Calculated properties

Compound & Case & Theory & Remark & Result \\
\hline
gaseous GeCl & name: chlorogermylidyne radical & G0W0@ωB97X-D3(BJ)//ωB97X-D3(BJ) & not checked against measurements & ionisation energy of occupied level 1, counted from the highest, degenerate levels grouped 7.5 eV; ionisation energy of occupied level 2, counted from the highest, degenerate levels grouped 11.4 eV; ionisation energy of occupied level 3, counted from the highest, degenerate levels grouped 11.9 eV; ionisation energy of occupied level 4, counted from the highest, degenerate levels grouped 12.0 eV; ionisation energy of occupied level 5, counted from the highest, degenerate levels grouped 12.3 eV; ionisation energy of occupied level 6, counted from the highest, degenerate levels grouped 16.1 eV \\
gaseous Si(OH) & name: hydroxosilicon & G0W0@ωB97X-D3(BJ)//ωB97X-D3(BJ) & not checked against measurements & ionisation energy of occupied level 1, counted from the highest, degenerate levels grouped 7.1 eV; ionisation energy of occupied level 2, counted from the highest, degenerate levels grouped 11.2 eV; ionisation energy of occupied level 3, counted from the highest, degenerate levels grouped 12.0 eV; ionisation energy of occupied level 4, counted from the highest, degenerate levels grouped 13.3 eV; ionisation energy of occupied level 5, counted from the highest, degenerate levels grouped 14.5 eV; ionisation energy of occupied level 6, counted from the highest, degenerate levels grouped 15.0 eV \\
gaseous Mo(PF3)5 & name: pentakis(trifluorophosphine)molybdenum & G0W0@ωB97X-D3(BJ)//ωB97X-D3(BJ) & not checked against measurements & ionisation energy of occupied level 1, counted from the highest, degenerate levels grouped 9.0 eV; ionisation energy of occupied level 2, counted from the highest, degenerate levels grouped 9.2 eV; ionisation energy of occupied level 3, counted from the highest, degenerate levels grouped 12.3 eV; ionisation energy of occupied level 4, counted from the highest, degenerate levels grouped 13.0 eV; ionisation energy of occupied level 5, counted from the highest, degenerate levels grouped 13.6 eV; ionisation energy of occupied level 6, counted from the highest, degenerate levels grouped 14.6 eV \\
gaseous CrOCl3 & name: trichlorooxochromium & G0W0@ωB97X-D3(BJ)//ωB97X-D3(BJ) & not checked against measurements & ionisation energy of occupied level 1, counted from the highest, degenerate levels grouped 10.8 eV; ionisation energy of occupied level 2, counted from the highest, degenerate levels grouped 11.7 eV; ionisation energy of occupied level 3, counted from the highest, degenerate levels grouped 11.9 eV; ionisation energy of occupied level 4, counted from the highest, degenerate levels grouped 11.9 eV; ionisation energy of occupied level 5, counted from the highest, degenerate levels grouped 12.2 eV; ionisation energy of occupied level 6, counted from the highest, degenerate levels grouped 13.1 eV \\
gaseous In(NEtMe)3 & name: tris(ethylmethylamido)indium & G0W0@ωB97X-D3(BJ)//ωB97X-D3(BJ) & - & ionisation energy of occupied level 1, counted from the highest, degenerate levels grouped 7.5 eV \\
gaseous ZrMe4 & name: tetramethylzirconium & G0W0@ωB97X-D3(BJ)//ωB97X-D3(BJ) & not checked against measurements & ionisation energy of occupied level 1, counted from the highest, degenerate levels grouped 9.6 eV; ionisation energy of occupied level 2, counted from the highest, degenerate levels grouped 10.1 eV; ionisation energy of occupied level 3, counted from the highest, degenerate levels grouped 13.3 eV; ionisation energy of occupied level 4, counted from the highest, degenerate levels grouped 13.8 eV; ionisation energy of occupied level 5, counted from the highest, degenerate levels grouped 21.3 eV; ionisation energy of occupied level 6, counted from the highest, degenerate levels grouped 36.3 eV \\
gaseous IrHF3 & name: trifluorohydridoiridium & G0W0@ωB97X-D3(BJ)//ωB97X-D3(BJ) & not checked against measurements & ionisation energy of occupied level 1, counted from the highest, degenerate levels grouped 11.0 eV; ionisation energy of occupied level 2, counted from the highest, degenerate levels grouped 11.4 eV; ionisation energy of occupied level 3, counted from the highest, degenerate levels grouped 11.9 eV; ionisation energy of occupied level 4, counted from the highest, degenerate levels grouped 14.3 eV; ionisation energy of occupied level 5, counted from the highest, degenerate levels grouped 15.0 eV; ionisation energy of occupied level 6, counted from the highest, degenerate levels grouped 15.3 eV \\
gaseous CF3CF2CHF2 & name: 1,1,1,2,2,3,3-heptafluoropropane & G0W0@ωB97X-D3(BJ)//ωB97X-D3(BJ) & - & ionisation energy of occupied level 1, counted from the highest, degenerate levels grouped 13.4 eV; ionisation energy of occupied level 2, counted from the highest, degenerate levels grouped 15.0 eV; ionisation energy of occupied level 3, counted from the highest, degenerate levels grouped 16.0 eV; ionisation energy of occupied level 4, counted from the highest, degenerate levels grouped 16.2 eV; ionisation energy of occupied level 5, counted from the highest, degenerate levels grouped 16.6 eV; ionisation energy of occupied level 6, counted from the highest, degenerate levels grouped 17.2 eV \\
gaseous NFCl & name: chlorofluoronitrogen & G0W0@ωB97X-D3(BJ)//ωB97X-D3(BJ) & not checked against measurements & ionisation energy of occupied level 1, counted from the highest, degenerate levels grouped 11.2 eV; ionisation energy of occupied level 2, counted from the highest, degenerate levels grouped 12.6 eV; ionisation energy of occupied level 3, counted from the highest, degenerate levels grouped 12.9 eV; ionisation energy of occupied level 4, counted from the highest, degenerate levels grouped 13.4 eV; ionisation energy of occupied level 5, counted from the highest, degenerate levels grouped 13.6 eV; ionisation energy of occupied level 6, counted from the highest, degenerate levels grouped 13.9 eV \\
gaseous WF5(NHtBu) & name: (tert-butylamido)pentafluorotungsten & G0W0@ωB97X-D3(BJ)//ωB97X-D3(BJ) & not checked against measurements & ionisation energy of occupied level 1, counted from the highest, degenerate levels grouped 10.7 eV; ionisation energy of occupied level 2, counted from the highest, degenerate levels grouped 12.4 eV; ionisation energy of occupied level 3, counted from the highest, degenerate levels grouped 13.0 eV; ionisation energy of occupied level 4, counted from the highest, degenerate levels grouped 13.3 eV; ionisation energy of occupied level 5, counted from the highest, degenerate levels grouped 13.8 eV; ionisation energy of occupied level 6, counted from the highest, degenerate levels grouped 14.0 eV \\
gaseous SiCl(NH2)3 & name: triaminochlorosilane & G0W0@ωB97X-D3(BJ)//ωB97X-D3(BJ) & - & ionisation energy of occupied level 1, counted from the highest, degenerate levels grouped 9.8 eV; ionisation energy of occupied level 2, counted from the highest, degenerate levels grouped 10.3 eV; ionisation energy of occupied level 3, counted from the highest, degenerate levels grouped 10.9 eV; ionisation energy of occupied level 4, counted from the highest, degenerate levels grouped 11.6 eV; ionisation energy of occupied level 5, counted from the highest, degenerate levels grouped 11.8 eV; ionisation energy of occupied level 6, counted from the highest, degenerate levels grouped 13.5 eV \\
gaseous Ti(NH3) & name: amminetitanium & G0W0@ωB97X-D3(BJ)//ωB97X-D3(BJ) & not checked against measurements & ionisation energy of occupied level 1, counted from the highest, degenerate levels grouped 5.1 eV; ionisation energy of occupied level 2, counted from the highest, degenerate levels grouped 5.7 eV; ionisation energy of occupied level 3, counted from the highest, degenerate levels grouped 7.2 eV; ionisation energy of occupied level 4, counted from the highest, degenerate levels grouped 13.5 eV; ionisation energy of occupied level 5, counted from the highest, degenerate levels grouped 18.2 eV; ionisation energy of occupied level 6, counted from the highest, degenerate levels grouped 29.2 eV \\
gaseous Zr(OMe)4 & name: tetramethoxozirconium & G0W0@ωB97X-D3(BJ)//ωB97X-D3(BJ) & not checked against measurements & ionisation energy of occupied level 1, counted from the highest, degenerate levels grouped 9.9 eV; ionisation energy of occupied level 2, counted from the highest, degenerate levels grouped 10.5 eV; ionisation energy of occupied level 3, counted from the highest, degenerate levels grouped 11.2 eV; ionisation energy of occupied level 4, counted from the highest, degenerate levels grouped 15.0 eV; ionisation energy of occupied level 5, counted from the highest, degenerate levels grouped 15.2 eV; ionisation energy of occupied level 6, counted from the highest, degenerate levels grouped 15.2 eV \\
gaseous PMe2Ph & name: dimethyl(phenyl)phosphine & G0W0@ωB97X-D3(BJ)//ωB97X-D3(BJ) & - & ionisation energy of occupied level 1, counted from the highest, degenerate levels grouped 8.3 eV; ionisation energy of occupied level 2, counted from the highest, degenerate levels grouped 9.2 eV; ionisation energy of occupied level 3, counted from the highest, degenerate levels grouped 9.6 eV; ionisation energy of occupied level 4, counted from the highest, degenerate levels grouped 11.3 eV; ionisation energy of occupied level 5, counted from the highest, degenerate levels grouped 11.7 eV; ionisation energy of occupied level 6, counted from the highest, degenerate levels grouped 12.3 eV \\
gaseous WSF2 & name: difluorosulfidotungsten & G0W0@ωB97X-D3(BJ)//ωB97X-D3(BJ) & not checked against measurements & ionisation energy of occupied level 1, counted from the highest, degenerate levels grouped 8.6 eV; ionisation energy of occupied level 2, counted from the highest, degenerate levels grouped 11.1 eV; ionisation energy of occupied level 3, counted from the highest, degenerate levels grouped 11.3 eV; ionisation energy of occupied level 4, counted from the highest, degenerate levels grouped 12.3 eV; ionisation energy of occupied level 5, counted from the highest, degenerate levels grouped 16.1 eV; ionisation energy of occupied level 6, counted from the highest, degenerate levels grouped 16.5 eV \\
gaseous CF3NO & name: trifluoronitrosomethane & G0W0@ωB97X-D3(BJ)//ωB97X-D3(BJ) & - & ionisation energy of occupied level 1, counted from the highest, degenerate levels grouped 11.1 eV; ionisation energy of occupied level 2, counted from the highest, degenerate levels grouped 16.4 eV; ionisation energy of occupied level 3, counted from the highest, degenerate levels grouped 16.8 eV; ionisation energy of occupied level 4, counted from the highest, degenerate levels grouped 17.5 eV; ionisation energy of occupied level 5, counted from the highest, degenerate levels grouped 18.0 eV \\
gaseous AlMe(OH)2 & name: dihydroxo(methyl)aluminium & G0W0@ωB97X-D3(BJ)//ωB97X-D3(BJ) & - & ionisation energy of occupied level 1, counted from the highest, degenerate levels grouped 11.2 eV \\
gaseous Ir(EtCp)(CO) & name: carbonyl(ethylcyclopentadienyl)iridium & G0W0@ωB97X-D3(BJ)//ωB97X-D3(BJ) & not checked against measurements; a ground state's spin is unsure & ionisation energy of occupied level 1, counted from the highest, degenerate levels grouped 7.0 eV; ionisation energy of occupied level 2, counted from the highest, degenerate levels grouped 7.2 eV; ionisation energy of occupied level 3, counted from the highest, degenerate levels grouped 7.9 eV; ionisation energy of occupied level 4, counted from the highest, degenerate levels grouped 8.2 eV; ionisation energy of occupied level 5, counted from the highest, degenerate levels grouped 8.6 eV; ionisation energy of occupied level 6, counted from the highest, degenerate levels grouped 8.9 eV \\
gaseous SiCl2(thf) & name: dichloro(tetrahydrofuran)silicon & G0W0@ωB97X-D3(BJ)//ωB97X-D3(BJ) & - & ionisation energy of occupied level 1, counted from the highest, degenerate levels grouped 8.5 eV; ionisation energy of occupied level 2, counted from the highest, degenerate levels grouped 10.7 eV; ionisation energy of occupied level 3, counted from the highest, degenerate levels grouped 11.1 eV; ionisation energy of occupied level 4, counted from the highest, degenerate levels grouped 11.4 eV; ionisation energy of occupied level 5, counted from the highest, degenerate levels grouped 11.9 eV; ionisation energy of occupied level 6, counted from the highest, degenerate levels grouped 11.9 eV \\
gaseous Hf(NH2)(NMe2) & name: amido(dimethylamido)hafnium & G0W0@ωB97X-D3(BJ)//ωB97X-D3(BJ) & not checked against measurements & ionisation energy of occupied level 1, counted from the highest, degenerate levels grouped 6.1 eV; ionisation energy of occupied level 2, counted from the highest, degenerate levels grouped 8.7 eV; ionisation energy of occupied level 3, counted from the highest, degenerate levels grouped 9.9 eV; ionisation energy of occupied level 4, counted from the highest, degenerate levels grouped 11.4 eV; ionisation energy of occupied level 5, counted from the highest, degenerate levels grouped 13.2 eV; ionisation energy of occupied level 6, counted from the highest, degenerate levels grouped 14.0 eV \\
gaseous GeCl2(C2H4) & name: dichloro(ethylene)germanium & G0W0@ωB97X-D3(BJ)//ωB97X-D3(BJ) & - & ionisation energy of occupied level 1, counted from the highest, degenerate levels grouped 9.7 eV; ionisation energy of occupied level 2, counted from the highest, degenerate levels grouped 11.1 eV; ionisation energy of occupied level 3, counted from the highest, degenerate levels grouped 11.4 eV; ionisation energy of occupied level 4, counted from the highest, degenerate levels grouped 12.2 eV; ionisation energy of occupied level 5, counted from the highest, degenerate levels grouped 12.6 eV; ionisation energy of occupied level 6, counted from the highest, degenerate levels grouped 13.0 eV \\
gaseous TaI3 & name: tantalum triiodide & G0W0@ωB97X-D3(BJ)//ωB97X-D3(BJ) & not checked against measurements; a ground state's spin is unsure & ionisation energy of occupied level 1, counted from the highest, degenerate levels grouped 7.1 eV; ionisation energy of occupied level 2, counted from the highest, degenerate levels grouped 8.3 eV; ionisation energy of occupied level 3, counted from the highest, degenerate levels grouped 9.8 eV; ionisation energy of occupied level 4, counted from the highest, degenerate levels grouped 10.2 eV; ionisation energy of occupied level 5, counted from the highest, degenerate levels grouped 10.5 eV; ionisation energy of occupied level 6, counted from the highest, degenerate levels grouped 10.6 eV \\
gaseous HfCl2(NEtMe) & name: dichloro(ethylmethylamido)hafnium & G0W0@ωB97X-D3(BJ)//ωB97X-D3(BJ) & not checked against measurements & ionisation energy of occupied level 1, counted from the highest, degenerate levels grouped 7.0 eV; ionisation energy of occupied level 2, counted from the highest, degenerate levels grouped 9.2 eV; ionisation energy of occupied level 3, counted from the highest, degenerate levels grouped 11.5 eV; ionisation energy of occupied level 4, counted from the highest, degenerate levels grouped 11.7 eV; ionisation energy of occupied level 5, counted from the highest, degenerate levels grouped 11.9 eV; ionisation energy of occupied level 6, counted from the highest, degenerate levels grouped 12.3 eV \\
gaseous chd & name: 1,3-cyclohexadiene & G0W0@ωB97X-D3(BJ)//ωB97X-D3(BJ) & - & ionisation energy of occupied level 1, counted from the highest, degenerate levels grouped 8.4 eV; ionisation energy of occupied level 2, counted from the highest, degenerate levels grouped 11.1 eV; ionisation energy of occupied level 3, counted from the highest, degenerate levels grouped 11.5 eV; ionisation energy of occupied level 4, counted from the highest, degenerate levels grouped 12.0 eV; ionisation energy of occupied level 5, counted from the highest, degenerate levels grouped 13.1 eV; ionisation energy of occupied level 6, counted from the highest, degenerate levels grouped 13.7 eV \\